DFT results

formula & case & method & remark & ΔγGB (specific resistance change from the clean GB) [fΩ m²] & ASR (area-specific resistance) [fΩ m²] & mean reflection coefficient for electrons [%] & Landauer conductance per unit area [×10¹⁵ S/m²] \\
\hline
Ni at the Σ9 (221)[1-10] symmetric tilt grain boundary in fcc Rh & solute in place of Rh, solute density per area 4.62 nm⁻² & LDA + Landauer transport & the same calculation in r2SCAN missed its lab check on pure metals' clean boundaries; what a magnetic solute adds depends strongly on the functional; the functionals differ on the solute's moment; may not be converged; its magnetic state is unsure & 0.058 & 0.464 & 51.1 & 1.100 \\
Sn substituting for Cu at the (211) twin boundary of θ-CuAl2 & 2.71 at/nm² of solute & PBEsol + Landauer transport & the same calculation in r2SCAN missed its lab check on pure metals' clean boundaries; may include another fault beside the boundary; a lower, rearranged form isn't counted; may not be converged & 0.124 & 0.990 & 49.4 & 0.4992 \\
MnP-type NiSi (111) twin boundary with Al in place of Si & 2.63 at/nm² of solute & PBEsol + Landauer transport & the same calculation in r2SCAN missed its lab check on pure metals' clean boundaries; the solute hardly binds there; the solute's site lies off the boundary plane; may not be converged & 0.010 & 1.48 & 47.8 & 0.3240 \\
Co at the Σ5(001) twist GB in fcc Cu & solute in place of Cu, solute density per area 1.56 nm⁻² & PBEsol + Landauer transport & the same calculation in r2SCAN missed its lab check on pure metals' clean boundaries; the functionals differ widely on the added resistance; what a magnetic solute adds depends strongly on the functional; may not be converged & 0.098 & 0.258 & 22.3 & 0.8630 \\
Co substituting for Ni at the Σ7 (321)[-111] symmetric tilt grain boundary in CsCl-type NiAl & 3.26 solute atoms per nm² & r2SCAN + Landauer transport & this method missed its lab check on pure metals' clean boundaries; what a magnetic solute adds depends strongly on the functional; the functionals differ on the solute's moment; may not be converged & 0.264 & 1.00 & 51.2 & 0.5102 \\
F solute at the fcc Ir Σ3 (112)[1-10] STGB & solute in place of Ir, solute density per area 1.38 nm⁻² & r2SCAN + Landauer transport & this method missed its lab check on pure metals' clean boundaries; may not be converged & 0.066 & 0.640 & 56.1 & 0.8755 \\
Co substituting for Si at the (131) twin boundary in C54 TiSi2 & 2.74 solute atoms per nm², with a the shortest axis and c the longest & PBEsol + Landauer transport & the same calculation in r2SCAN missed its lab check on pure metals' clean boundaries; may not be converged & 0.090 & 2.01 & 55.7 & 0.2763 \\
bcc W Σ3 (111)[1-10] symmetric tilt GB with Al at the boundary & solute in place of W, solute density per area 2.87 nm⁻² & r2SCAN + Landauer transport & this method missed its lab check on pure metals' clean boundaries; the functionals differ widely on the added resistance; may not be converged & 0.4 & 1.87 & 61.3 & 0.3270 \\